vdW-DF2 predicts that CoCp2 adsorbed on bare Mo(110) (coverage 0.89 × 10¹⁴ cm⁻², molecular state) (remark: partly dissociated, with a bond stretched by over 18%) has a shortest Co_ads–Mo_surf bond distance of 2.40 Å.